[HLE17] PCl3 (space group No. 173) (remark: doubtful): mean electron effective mass = 3.30 m_e
[vdW-DF3-opt2] Ca2HfZrSbP3 (space group No. 6), +1% biaxial strain in (001), no Poisson relaxation: computed band gap = 0.00 eV
[HSE] Sb3Al3N2As4 (space group P3m1): volume = 22.3 Å³/atom
[SevenNet-l3i5+D3(BJ) (machine-learned potential)] Ge2SSe3 (space group No. 8), (001) biaxial strain, ε = -1.2% (remark: doubtful: it relaxed to a cell whose proportions differ from the given one's by over 8%; without LO-TO splitting): highest zone-center phonon frequency = 393 cm-1
[B3PW91] Cs3RbNa2As2 (space group No. 156): computed band gap = 1.22 eV
[GGA-PBEsol] MoRu7 (space group No. 187): volume = 13.6 Å³/atom
[PET-MAD-S 1.6 (machine-learned potential)] Sc3Al2N5 (space group No. 12): lowest optical phonon at the zone centre (negative if imaginary) = 120.9 cm⁻¹
[PET-OMAD-S (machine-learned potential)] RbNa2Sc3Te6 (space group No. 8): formation energy = -1.17 eV/atom